Relaxed structures from a DFT study of an adlayer of iPr-amd on Al-terminated Ni2Al3(10-11)

They can include metastable forms and reference structures, such as a clean host or a free molecule. Learned potentials proposed many of the starting structures, and made any amorphous part.

A slab (Al96C8H17N2Ni48), relaxed in rev-vdW-DF2 with the first 80 atoms held:
171
Lattice="14.4624 0 0 -5.5086 13.3723 0 0 0 30" pbc="T T F"
Al 3.022 0.398 6
Al 11.372 2.069 6
Al 5.26 3.741 6
Al -0.852 5.412 6
Al 7.498 7.084 6
Al 1.386 8.755 6
Al 9.737 10.427 6
Al 3.625 12.099 6
Al 5.679 1.039 6.107
Al 8.526 1.554 6.054
Al -0.432 2.711 6.107
Al 2.414 3.226 6.054
Al 7.918 4.382 6.107
Al 10.764 4.897 6.054
Al 1.806 6.054 6.107
Al 4.652 6.569 6.054
Al 10.156 7.725 6.107
Al -1.46 8.24 6.054
Al 4.044 9.397 6.107
Al 6.891 9.912 6.054
Al -2.068 11.068 6.107
Al 0.779 11.583 6.054
Al 6.283 12.74 6.107
Al -5.333 13.255 6.054
Ni 1.365 1.507 7.418
Ni 9.716 3.178 7.418
Ni 3.604 4.85 7.418
Ni -2.508 6.521 7.418
Ni 5.842 8.193 7.418
Ni -0.27 9.864 7.418
Ni 8.081 11.536 7.418
Ni 1.969 13.207 7.418
Ni 10.133 0.478 7.528
Ni 4.022 2.149 7.528
Ni 12.372 3.821 7.528
Ni 6.26 5.492 7.528
Ni 0.148 7.164 7.528
Ni 8.498 8.835 7.528
Ni 2.386 10.507 7.528
Ni -3.725 12.178 7.528
Al 5.819 0.945 8.839
Al -0.292 2.617 8.839
Al 8.058 4.288 8.839
Al 1.946 5.96 8.839
Al 10.296 7.631 8.839
Al 4.184 9.303 8.839
Al -1.928 10.974 8.839
Al 6.423 12.646 8.839
Al 2.973 0.43 8.892
Al 8.477 1.587 8.946
Al 11.324 2.102 8.892
Al 2.365 3.258 8.946
Al 5.212 3.773 8.892
Al 10.716 4.929 8.946
Al -0.9 5.445 8.892
Al 4.604 6.601 8.946
Al 7.45 7.116 8.892
Al -1.508 8.273 8.946
Al 1.338 8.788 8.892
Al 6.843 9.944 8.946
Al 9.689 10.459 8.892
Al 0.73 11.616 8.946
Al 3.577 12.131 8.892
Al -5.381 13.287 8.946
Ni 10.275 0.383 10.257
Ni 4.163 2.054 10.257
Ni 12.514 3.726 10.257
Ni 6.402 5.397 10.257
Ni 0.29 7.069 10.257
Ni 8.64 8.74 10.257
Ni 2.529 10.412 10.257
Ni -3.583 12.083 10.257
Ni 12.932 1.025 10.366
Ni 6.82 2.696 10.366
Ni 0.708 4.368 10.366
Ni 9.058 6.04 10.366
Ni 2.946 7.711 10.366
Ni -3.166 9.383 10.366
Ni 5.185 11.054 10.366
Ni -0.927 12.726 10.366
Al 2.483 3.174 11.644
Al 10.838 4.85 11.638
Al 6.974 9.881 11.64
Al 0.846 11.521 11.632
Al 2.925 0.476 11.739
Al 5.796 0.956 11.703
Al 8.614 1.504 11.665
Al -0.309 2.617 11.709
Al 8.021 4.319 11.728
Al 1.908 5.981 11.733
Al 4.741 6.515 11.653
Al 10.281 7.639 11.706
Al -1.37 8.184 11.651
Al 4.176 9.326 11.717
Al -1.976 11.011 11.749
Al 3.512 12.156 11.731
Al -5.243 13.185 11.702
Al 11.29 2.143 11.762
Al 5.17 3.795 11.776
Al -0.942 5.463 11.784
Al 7.42 7.151 11.785
Al 1.313 8.81 11.779
Al 9.644 10.476 11.759
Al 6.366 12.678 11.77
Ni 13.069 0.888 13.219
Ni 6.97 2.587 13.191
Ni 0.884 4.245 13.219
Ni 9.246 5.917 13.228
Ni 3.122 7.598 13.187
Ni -2.985 9.272 13.175
Ni -0.735 12.591 13.203
Ni 1.239 1.537 13.312
Ni 9.622 3.232 13.255
Ni 3.52 4.894 13.278
Ni -2.603 6.583 13.293
Ni 5.765 8.259 13.294
Ni -0.325 9.907 13.27
Ni 5.407 10.945 13.264
Ni 8.042 11.622 13.271
Ni 1.87 13.28 13.264
Al 2.933 0.235 14.387
Al 5.522 1.109 14.445
Al 11.291 1.937 14.443
Al -0.606 2.796 14.421
Al 2.731 2.969 14.39
Al 11.1 4.648 14.396
Al 4.876 6.42 14.449
Al 10.025 7.854 14.435
Al 3.927 9.493 14.443
Al 7.302 9.692 14.368
Al 9.863 10.58 14.437
Al 1.134 11.372 14.4
Al 3.717 12.217 14.38
Al 8.684 1.447 14.498
Al 5.295 3.767 14.496
Al 7.883 4.398 14.503
Al -0.804 5.456 14.498
Al 1.785 6.069 14.512
Al 7.488 7.024 14.503
Al -1.244 8.098 14.455
Al 1.386 8.693 14.498
Al -2.012 11.033 14.564
Al 6.403 12.653 14.723
Al -5.287 13.231 14.729
H 1.724 0.932 16.533
H 5.037 11.309 16.457
N 6.74 12.417 16.643
N 14.376 0 16.655
H 0.146 2.637 17.266
C 5.635 11.672 17.314
C 7.82 12.847 17.313
C 1.048 0.659 17.365
H 9.892 0.063 17.502
H 6.821 9.847 17.47
H -3.466 12.143 17.791
C 0.681 2.007 17.995
C 6.047 10.386 18.041
H 5.169 9.725 18.114
C 4.662 12.556 18.102
H 1.602 2.535 18.286
H 3.744 11.983 18.31
C -3.604 13.128 18.262
H 2.901 0.214 18.37
C 7.886 12.695 18.814
H 0.047 1.928 18.89
H 6.422 10.546 19.06
H 8.443 11.779 19.063
H 5.055 12.911 19.065
H 13.916 0.161 19.277
H 6.897 12.625 19.262
H -4.01 12.985 19.271

A slab (Al96C8H17N2Ni48), relaxed in rev-vdW-DF2 with the first 80 atoms held:
171
Lattice="14.4624 0 0 -5.5086 13.3723 0 0 0 30" pbc="T T F"
Al 3.022 0.398 6
Al 11.372 2.069 6
Al 5.26 3.741 6
Al -0.852 5.412 6
Al 7.498 7.084 6
Al 1.386 8.755 6
Al 9.737 10.427 6
Al 3.625 12.099 6
Al 5.679 1.039 6.107
Al 8.526 1.554 6.054
Al -0.432 2.711 6.107
Al 2.414 3.226 6.054
Al 7.918 4.382 6.107
Al 10.764 4.897 6.054
Al 1.806 6.054 6.107
Al 4.652 6.569 6.054
Al 10.156 7.725 6.107
Al -1.46 8.24 6.054
Al 4.044 9.397 6.107
Al 6.891 9.912 6.054
Al -2.068 11.068 6.107
Al 0.779 11.583 6.054
Al 6.283 12.74 6.107
Al -5.333 13.255 6.054
Ni 1.365 1.507 7.418
Ni 9.716 3.178 7.418
Ni 3.604 4.85 7.418
Ni -2.508 6.521 7.418
Ni 5.842 8.193 7.418
Ni -0.27 9.864 7.418
Ni 8.081 11.536 7.418
Ni 1.969 13.207 7.418
Ni 10.133 0.478 7.528
Ni 4.022 2.149 7.528
Ni 12.372 3.821 7.528
Ni 6.26 5.492 7.528
Ni 0.148 7.164 7.528
Ni 8.498 8.835 7.528
Ni 2.386 10.507 7.528
Ni -3.725 12.178 7.528
Al 5.819 0.945 8.839
Al -0.292 2.617 8.839
Al 8.058 4.288 8.839
Al 1.946 5.96 8.839
Al 10.296 7.631 8.839
Al 4.184 9.303 8.839
Al -1.928 10.974 8.839
Al 6.423 12.646 8.839
Al 2.973 0.43 8.892
Al 8.477 1.587 8.946
Al 11.324 2.102 8.892
Al 2.365 3.258 8.946
Al 5.212 3.773 8.892
Al 10.716 4.929 8.946
Al -0.9 5.445 8.892
Al 4.604 6.601 8.946
Al 7.45 7.116 8.892
Al -1.508 8.273 8.946
Al 1.338 8.788 8.892
Al 6.843 9.944 8.946
Al 9.689 10.459 8.892
Al 0.73 11.616 8.946
Al 3.577 12.131 8.892
Al -5.381 13.287 8.946
Ni 10.275 0.383 10.257
Ni 4.163 2.054 10.257
Ni 12.514 3.726 10.257
Ni 6.402 5.397 10.257
Ni 0.29 7.069 10.257
Ni 8.64 8.74 10.257
Ni 2.529 10.412 10.257
Ni -3.583 12.083 10.257
Ni 12.932 1.025 10.366
Ni 6.82 2.696 10.366
Ni 0.708 4.368 10.366
Ni 9.058 6.04 10.366
Ni 2.946 7.711 10.366
Ni -3.166 9.383 10.366
Ni 5.185 11.054 10.366
Ni -0.927 12.726 10.366
Al 2.483 3.174 11.644
Al 10.838 4.85 11.639
Al 6.975 9.88 11.642
Al 0.846 11.521 11.633
Al 2.925 0.476 11.738
Al 5.795 0.957 11.703
Al 8.614 1.504 11.664
Al -0.31 2.618 11.711
Al 8.021 4.319 11.728
Al 1.908 5.98 11.732
Al 4.74 6.515 11.653
Al 10.28 7.639 11.706
Al -1.37 8.184 11.65
Al 4.175 9.326 11.718
Al -1.976 11.011 11.749
Al 3.511 12.156 11.729
Al -5.244 13.185 11.701
Al 11.29 2.143 11.762
Al 5.17 3.795 11.777
Al -0.941 5.463 11.784
Al 7.42 7.15 11.785
Al 1.313 8.81 11.779
Al 9.644 10.476 11.758
Al 6.366 12.677 11.769
Ni 13.069 0.889 13.219
Ni 6.97 2.587 13.193
Ni 0.883 4.245 13.219
Ni 9.246 5.918 13.227
Ni 3.123 7.599 13.188
Ni -2.985 9.271 13.175
Ni -0.736 12.591 13.202
Ni 1.239 1.535 13.313
Ni 9.622 3.233 13.255
Ni 3.519 4.893 13.279
Ni -2.602 6.582 13.293
Ni 5.766 8.259 13.293
Ni -0.325 9.907 13.271
Ni 5.406 10.945 13.265
Ni 8.041 11.622 13.271
Ni 1.87 13.28 13.263
Al 2.934 0.236 14.386
Al 5.523 1.107 14.446
Al 11.294 1.943 14.443
Al -0.6 2.793 14.428
Al 2.727 2.97 14.392
Al 11.095 4.651 14.398
Al 4.879 6.418 14.447
Al 10.028 7.852 14.436
Al 3.932 9.49 14.446
Al 7.294 9.697 14.374
Al 9.86 10.575 14.436
Al 1.129 11.374 14.402
Al 3.713 12.213 14.376
Al 8.688 1.444 14.496
Al 5.293 3.764 14.497
Al 7.881 4.4 14.502
Al -0.806 5.452 14.498
Al 1.783 6.072 14.51
Al 7.49 7.028 14.503
Al -1.24 8.096 14.454
Al 1.389 8.697 14.498
Al -2.015 11.033 14.562
Al 6.4 12.658 14.719
Al -5.288 13.228 14.728
H 1.756 0.854 16.54
H 4.941 11.463 16.475
N 6.721 12.444 16.644
N 8.876 13.341 16.656
H 0.229 2.589 17.297
C 5.575 11.777 17.327
C 7.817 12.836 17.313
C 1.076 0.587 17.372
H 6.612 9.862 17.44
H 9.961 0.249 17.531
H -3.483 12.042 17.767
C 0.744 1.935 18.02
C 5.901 10.457 18.036
H 4.974 9.869 18.131
C 4.677 12.726 18.129
H 1.679 2.434 18.32
H 3.725 12.216 18.349
C -3.594 13.023 18.252
H 2.923 0.083 18.359
C 7.894 12.653 18.81
H 0.106 1.861 18.912
H 6.317 10.579 19.044
H 8.428 11.716 19.032
H 5.105 13.052 19.086
H 13.951 0.094 19.286
H 6.908 12.599 19.269
H -3.997 12.877 19.262

A slab (Al96C8H17N2Ni48), relaxed in rev-vdW-DF2 with the first 80 atoms held:
171
Lattice="14.4624 0 0 -5.5086 13.3723 0 0 0 30" pbc="T T F"
Al 3.022 0.398 6
Al 11.372 2.069 6
Al 5.26 3.741 6
Al -0.852 5.412 6
Al 7.498 7.084 6
Al 1.386 8.755 6
Al 9.737 10.427 6
Al 3.625 12.099 6
Al 5.679 1.039 6.107
Al 8.526 1.554 6.054
Al -0.432 2.711 6.107
Al 2.414 3.226 6.054
Al 7.918 4.382 6.107
Al 10.764 4.897 6.054
Al 1.806 6.054 6.107
Al 4.652 6.569 6.054
Al 10.156 7.725 6.107
Al -1.46 8.24 6.054
Al 4.044 9.397 6.107
Al 6.891 9.912 6.054
Al -2.068 11.068 6.107
Al 0.779 11.583 6.054
Al 6.283 12.74 6.107
Al -5.333 13.255 6.054
Ni 1.365 1.507 7.418
Ni 9.716 3.178 7.418
Ni 3.604 4.85 7.418
Ni -2.508 6.521 7.418
Ni 5.842 8.193 7.418
Ni -0.27 9.864 7.418
Ni 8.081 11.536 7.418
Ni 1.969 13.207 7.418
Ni 10.133 0.478 7.528
Ni 4.022 2.149 7.528
Ni 12.372 3.821 7.528
Ni 6.26 5.492 7.528
Ni 0.148 7.164 7.528
Ni 8.498 8.835 7.528
Ni 2.386 10.507 7.528
Ni -3.725 12.178 7.528
Al 5.819 0.945 8.839
Al -0.292 2.617 8.839
Al 8.058 4.288 8.839
Al 1.946 5.96 8.839
Al 10.296 7.631 8.839
Al 4.184 9.303 8.839
Al -1.928 10.974 8.839
Al 6.423 12.646 8.839
Al 2.973 0.43 8.892
Al 8.477 1.587 8.946
Al 11.324 2.102 8.892
Al 2.365 3.258 8.946
Al 5.212 3.773 8.892
Al 10.716 4.929 8.946
Al -0.9 5.445 8.892
Al 4.604 6.601 8.946
Al 7.45 7.116 8.892
Al -1.508 8.273 8.946
Al 1.338 8.788 8.892
Al 6.843 9.944 8.946
Al 9.689 10.459 8.892
Al 0.73 11.616 8.946
Al 3.577 12.131 8.892
Al -5.381 13.287 8.946
Ni 10.275 0.383 10.257
Ni 4.163 2.054 10.257
Ni 12.514 3.726 10.257
Ni 6.402 5.397 10.257
Ni 0.29 7.069 10.257
Ni 8.64 8.74 10.257
Ni 2.529 10.412 10.257
Ni -3.583 12.083 10.257
Ni 12.932 1.025 10.366
Ni 6.82 2.696 10.366
Ni 0.708 4.368 10.366
Ni 9.058 6.04 10.366
Ni 2.946 7.711 10.366
Ni -3.166 9.383 10.366
Ni 5.185 11.054 10.366
Ni -0.927 12.726 10.366
Al 10.848 4.866 11.641
Al 4.72 6.506 11.633
Al 0.848 11.532 11.644
Al -5.26 13.207 11.639
Al 5.782 0.966 11.732
Al 8.614 1.5 11.653
Al -0.308 2.625 11.706
Al 2.503 3.169 11.65
Al 8.049 4.311 11.717
Al 1.898 5.996 11.749
Al 7.385 7.141 11.73
Al -1.37 8.17 11.702
Al 1.29 8.834 11.739
Al 4.16 9.314 11.703
Al 6.979 9.861 11.664
Al -1.945 10.975 11.711
Al 6.386 12.676 11.728
Al 2.932 0.449 11.784
Al 11.294 2.136 11.785
Al 5.187 3.795 11.779
Al -0.945 5.461 11.758
Al 10.24 7.663 11.77
Al 9.655 10.501 11.763
Al 3.535 12.153 11.777
Ni 13.12 0.902 13.228
Ni 6.996 2.584 13.188
Ni 0.889 4.256 13.175
Ni 3.138 7.576 13.202
Ni -3.028 9.245 13.22
Ni 5.335 10.944 13.192
Ni -0.752 12.603 13.219
Ni 1.271 1.567 13.293
Ni 9.639 3.244 13.293
Ni 3.548 4.893 13.271
Ni 9.28 5.93 13.263
Ni -2.547 6.607 13.271
Ni 5.744 8.266 13.264
Ni -0.396 9.893 13.314
Ni 7.987 11.589 13.255
Ni 1.885 13.251 13.279
Al 8.752 1.403 14.448
Al -0.562 2.838 14.436
Al 7.804 4.477 14.444
Al 11.171 4.679 14.37
Al -0.728 5.561 14.436
Al 5.005 6.359 14.401
Al 7.589 7.2 14.379
Al 1.299 8.594 14.387
Al 3.888 9.465 14.446
Al 9.658 10.296 14.444
Al -2.237 11.152 14.426
Al 1.093 11.328 14.392
Al -5 13.007 14.397
Al 3.068 0.438 14.498
Al 5.657 1.056 14.51
Al 11.362 2.012 14.503
Al 2.632 3.082 14.454
Al 5.262 3.681 14.499
Al 7.05 9.803 14.497
Al 3.658 12.122 14.497
Al 6.246 12.757 14.502
Al 1.859 6.019 14.562
Al 10.275 7.639 14.722
Al -1.413 8.213 14.729
H 8.864 6.359 16.464
H 0.096 9.263 16.54
N 10.608 7.402 16.643
N -1.716 8.334 16.656
C 9.485 6.69 17.319
C -2.765 7.809 17.312
H -1.471 10.959 17.307
H 10.603 4.821 17.436
C -0.576 8.977 17.371
H 8.293 8.491 17.531
H 0.418 7.08 17.759
C 9.856 5.38 18.024
C -0.938 10.315 18.026
H 8.955 4.75 18.099
C 8.552 7.602 18.125
C 0.285 8.058 18.248
H 7.62 7.057 18.344
H -0.015 10.834 18.326
H 1.283 8.512 18.357
C -2.684 7.621 18.809
H -1.572 10.221 18.919
H 10.25 5.512 19.04
H -2.134 6.693 19.027
H 8.97 7.941 19.083
H 10.794 7.55 19.268
H -0.115 7.897 19.256
H -2.148 8.442 19.287

A slab (Al96C8H17N2Ni48), relaxed in rev-vdW-DF2 with the first 80 atoms held:
171
Lattice="14.4624 0 0 -5.5086 13.3723 0 0 0 30" pbc="T T F"
Al 3.022 0.398 6
Al 11.372 2.069 6
Al 5.26 3.741 6
Al -0.852 5.412 6
Al 7.498 7.084 6
Al 1.386 8.755 6
Al 9.737 10.427 6
Al 3.625 12.099 6
Al 5.679 1.039 6.107
Al 8.526 1.554 6.054
Al -0.432 2.711 6.107
Al 2.414 3.226 6.054
Al 7.918 4.382 6.107
Al 10.764 4.897 6.054
Al 1.806 6.054 6.107
Al 4.652 6.569 6.054
Al 10.156 7.725 6.107
Al -1.46 8.24 6.054
Al 4.044 9.397 6.107
Al 6.891 9.912 6.054
Al -2.068 11.068 6.107
Al 0.779 11.583 6.054
Al 6.283 12.74 6.107
Al -5.333 13.255 6.054
Ni 1.365 1.507 7.418
Ni 9.716 3.178 7.418
Ni 3.604 4.85 7.418
Ni -2.508 6.521 7.418
Ni 5.842 8.193 7.418
Ni -0.27 9.864 7.418
Ni 8.081 11.536 7.418
Ni 1.969 13.207 7.418
Ni 10.133 0.478 7.528
Ni 4.022 2.149 7.528
Ni 12.372 3.821 7.528
Ni 6.26 5.492 7.528
Ni 0.148 7.164 7.528
Ni 8.498 8.835 7.528
Ni 2.386 10.507 7.528
Ni -3.725 12.178 7.528
Al 5.819 0.945 8.839
Al -0.292 2.617 8.839
Al 8.058 4.288 8.839
Al 1.946 5.96 8.839
Al 10.296 7.631 8.839
Al 4.184 9.303 8.839
Al -1.928 10.974 8.839
Al 6.423 12.646 8.839
Al 2.973 0.43 8.892
Al 8.477 1.587 8.946
Al 11.324 2.102 8.892
Al 2.365 3.258 8.946
Al 5.212 3.773 8.892
Al 10.716 4.929 8.946
Al -0.9 5.445 8.892
Al 4.604 6.601 8.946
Al 7.45 7.116 8.892
Al -1.508 8.273 8.946
Al 1.338 8.788 8.892
Al 6.843 9.944 8.946
Al 9.689 10.459 8.892
Al 0.73 11.616 8.946
Al 3.577 12.131 8.892
Al -5.381 13.287 8.946
Ni 10.275 0.383 10.257
Ni 4.163 2.054 10.257
Ni 12.514 3.726 10.257
Ni 6.402 5.397 10.257
Ni 0.29 7.069 10.257
Ni 8.64 8.74 10.257
Ni 2.529 10.412 10.257
Ni -3.583 12.083 10.257
Ni 12.932 1.025 10.366
Ni 6.82 2.696 10.366
Ni 0.708 4.368 10.366
Ni 9.058 6.04 10.366
Ni 2.946 7.711 10.366
Ni -3.166 9.383 10.366
Ni 5.185 11.054 10.366
Ni -0.927 12.726 10.366
Al 8.593 1.491 11.633
Al 4.721 6.518 11.643
Al -1.386 8.193 11.639
Al 0.868 11.527 11.65
Al -5.25 13.224 11.641
Al 5.77 0.981 11.75
Al 11.258 2.128 11.729
Al 2.505 3.155 11.702
Al 5.164 3.82 11.739
Al 8.034 4.3 11.702
Al 10.852 4.848 11.664
Al 1.928 5.962 11.711
Al 10.258 7.662 11.729
Al 4.147 9.323 11.732
Al 6.98 9.858 11.653
Al -1.943 10.982 11.705
Al 6.412 12.67 11.72
Al 2.929 0.446 11.76
Al -0.349 2.647 11.769
Al -0.934 5.486 11.761
Al 7.409 7.138 11.777
Al 1.297 8.807 11.785
Al 9.659 10.494 11.785
Al 3.552 12.152 11.778
Ni 7.008 2.562 13.203
Ni 0.846 4.233 13.216
Ni 9.21 5.928 13.197
Ni 3.123 7.588 13.221
Ni -2.979 9.261 13.226
Ni 5.361 10.942 13.188
Ni -0.746 12.614 13.179
Ni 13.154 0.915 13.269
Ni 1.328 1.594 13.274
Ni 9.614 3.251 13.263
Ni 3.477 4.879 13.309
Ni -2.603 6.576 13.252
Ni 5.758 8.237 13.279
Ni -0.365 9.926 13.293
Ni 8.005 11.601 13.291
Ni 1.915 13.249 13.268
Al 3.149 0.555 14.44
Al 8.869 1.348 14.404
Al 11.454 2.176 14.377
Al 5.164 3.572 14.388
Al 7.754 4.454 14.443
Al -0.927 5.291 14.44
Al 1.639 6.135 14.427
Al 4.974 6.308 14.385
Al -1.132 7.996 14.398
Al 7.114 9.764 14.449
Al -2.201 11.199 14.433
Al -4.923 13.035 14.369
Al 10.934 4.781 14.494
Al 7.535 7.112 14.497
Al 10.124 7.741 14.504
Al 1.431 8.793 14.499
Al 4.02 9.417 14.509
Al 9.725 10.367 14.502
Al 1.003 11.437 14.452
Al 3.631 12.043 14.498
Al 6.177 12.829 14.451
Al 5.739 0.999 14.564
Al -0.318 2.629 14.709
Al 2.456 3.204 14.739
H 12.638 1.549 16.494
H 3.871 4.453 16.511
N -0.024 2.498 16.639
N 2.115 3.43 16.658
H 8.715 13.225 17.219
C 13.306 1.824 17.334
C 1.023 3.007 17.313
C 3.242 4.117 17.356
H 2.163 6.008 17.48
H 4.398 2.291 17.561
H 12.288 3.696 17.768
C 13.682 0.473 17.953
C 2.876 5.419 18.08
C 12.428 2.707 18.23
C 4.155 3.182 18.158
H 3.789 6.024 18.202
H 7.256 13.306 18.234
H 11.436 2.238 18.319
H 5.097 3.707 18.38
H -0.149 0.549 18.849
C 0.93 3.164 18.812
H 0.369 4.083 19.043
H 3.73 2.849 19.115
H 2.445 5.271 19.078
H 12.82 2.844 19.245
H 0.399 2.33 19.271
H 1.91 3.237 19.279

A slab (Al96C8H17N2Ni48), relaxed in rev-vdW-DF2 with the first 80 atoms held:
171
Lattice="14.4624 0 0 -5.5086 13.3723 0 0 0 30" pbc="T T F"
Al 3.022 0.398 6
Al 11.372 2.069 6
Al 5.26 3.741 6
Al -0.852 5.412 6
Al 7.498 7.084 6
Al 1.386 8.755 6
Al 9.737 10.427 6
Al 3.625 12.099 6
Al 5.679 1.039 6.107
Al 8.526 1.554 6.054
Al -0.432 2.711 6.107
Al 2.414 3.226 6.054
Al 7.918 4.382 6.107
Al 10.764 4.897 6.054
Al 1.806 6.054 6.107
Al 4.652 6.569 6.054
Al 10.156 7.725 6.107
Al -1.46 8.24 6.054
Al 4.044 9.397 6.107
Al 6.891 9.912 6.054
Al -2.068 11.068 6.107
Al 0.779 11.583 6.054
Al 6.283 12.74 6.107
Al -5.333 13.255 6.054
Ni 1.365 1.507 7.418
Ni 9.716 3.178 7.418
Ni 3.604 4.85 7.418
Ni -2.508 6.521 7.418
Ni 5.842 8.193 7.418
Ni -0.27 9.864 7.418
Ni 8.081 11.536 7.418
Ni 1.969 13.207 7.418
Ni 10.133 0.478 7.528
Ni 4.022 2.149 7.528
Ni 12.372 3.821 7.528
Ni 6.26 5.492 7.528
Ni 0.148 7.164 7.528
Ni 8.498 8.835 7.528
Ni 2.386 10.507 7.528
Ni -3.725 12.178 7.528
Al 5.819 0.945 8.839
Al -0.292 2.617 8.839
Al 8.058 4.288 8.839
Al 1.946 5.96 8.839
Al 10.296 7.631 8.839
Al 4.184 9.303 8.839
Al -1.928 10.974 8.839
Al 6.423 12.646 8.839
Al 2.973 0.43 8.892
Al 8.477 1.587 8.946
Al 11.324 2.102 8.892
Al 2.365 3.258 8.946
Al 5.212 3.773 8.892
Al 10.716 4.929 8.946
Al -0.9 5.445 8.892
Al 4.604 6.601 8.946
Al 7.45 7.116 8.892
Al -1.508 8.273 8.946
Al 1.338 8.788 8.892
Al 6.843 9.944 8.946
Al 9.689 10.459 8.892
Al 0.73 11.616 8.946
Al 3.577 12.131 8.892
Al -5.381 13.287 8.946
Ni 10.275 0.383 10.257
Ni 4.163 2.054 10.257
Ni 12.514 3.726 10.257
Ni 6.402 5.397 10.257
Ni 0.29 7.069 10.257
Ni 8.64 8.74 10.257
Ni 2.529 10.412 10.257
Ni -3.583 12.083 10.257
Ni 12.932 1.025 10.366
Ni 6.82 2.696 10.366
Ni 0.708 4.368 10.366
Ni 9.058 6.04 10.366
Ni 2.946 7.711 10.366
Ni -3.166 9.383 10.366
Ni 5.185 11.054 10.366
Ni -0.927 12.726 10.366
Al 10.836 4.847 11.638
Al 4.713 6.503 11.64
Al 0.862 11.544 11.633
Al -5.259 13.21 11.644
Al 2.912 0.457 11.739
Al 5.767 0.976 11.75
Al 8.612 1.493 11.651
Al -0.298 2.632 11.709
Al 2.513 3.169 11.702
Al 8.045 4.3 11.706
Al 10.254 7.654 11.728
Al -1.379 8.177 11.665
Al 1.291 8.838 11.731
Al 4.16 9.302 11.717
Al 6.974 9.85 11.653
Al -1.947 10.992 11.703
Al 6.389 12.674 11.733
Al 11.291 2.133 11.784
Al 5.18 3.808 11.759
Al -0.951 5.46 11.763
Al 1.895 6.001 11.771
Al 7.407 7.131 11.785
Al 9.653 10.489 11.776
Al 3.547 12.145 11.779
Ni 13.112 0.909 13.219
Ni 6.991 2.572 13.175
Ni 0.887 4.294 13.22
Ni 9.243 5.912 13.228
Ni -3.008 9.286 13.191
Ni 5.356 10.934 13.187
Ni -0.729 12.599 13.203
Ni 1.29 1.613 13.313
Ni 9.623 3.243 13.293
Ni 3.509 4.852 13.271
Ni -2.594 6.588 13.255
Ni 3.132 7.547 13.265
Ni 5.752 8.239 13.294
Ni -0.375 9.928 13.264
Ni 8.008 11.596 13.278
Ni 1.908 13.242 13.27
Al 3.139 0.542 14.387
Al -0.579 2.839 14.421
Al 5.166 3.566 14.438
Al 7.748 4.454 14.434
Al 11.124 4.681 14.396
Al -0.759 5.539 14.444
Al 5.012 6.272 14.368
Al 1.311 8.624 14.38
Al 3.911 9.468 14.443
Al 7.114 9.761 14.449
Al -2.192 11.187 14.445
Al 1.11 11.335 14.399
Al -4.975 13.06 14.39
Al 8.738 1.409 14.456
Al 11.349 2.008 14.498
Al 7.549 7.116 14.503
Al 10.128 7.752 14.503
Al -1.301 8.136 14.498
Al 9.726 10.386 14.497
Al 3.683 12.123 14.498
Al 6.261 12.752 14.512
Al 5.734 1.001 14.564
Al 2.453 3.192 14.731
Al 1.933 5.976 14.724
H 2.045 1.393 16.537
H 2.65 7.751 16.46
N 2.277 5.754 16.645
N 2.207 3.423 16.657
H -0.141 2.189 17.255
C 2.289 4.592 17.315
C 2.543 7.058 17.317
C 2.031 2.123 17.368
H 4.685 6.671 17.462
H 0.433 7.533 17.511
H 4.154 1.938 17.81
C 0.642 1.943 17.991
C 3.89 7.168 18.042
C 1.354 7.621 18.107
H 4.158 8.233 18.128
H 0.51 0.89 18.286
C 3.189 1.681 18.273
H 1.529 8.69 18.304
H 3.153 0.586 18.376
C 2.449 4.588 18.817
H 0.465 2.562 18.881
H 3.505 4.413 19.073
H 3.89 6.746 19.055
H 1.184 7.13 19.075
H 3.155 2.108 19.282
H 1.862 3.792 19.278
H 2.142 5.533 19.263
